Computed values

Within r2SCAN+rVV10, one W atom on a free-standing graphene membrane with an O-substituted one-ring nanopore (6 C atoms missing, 6 rim atoms replaced by O) (at the saddle point for penetration through the sheet) (remark: the spin state depends on the k-mesh) is found to have a Hirshfeld spin moment of W of 5.00 Bohr magnetons and a M<sub>tot</sub> of 5.22 Bohr magnetons.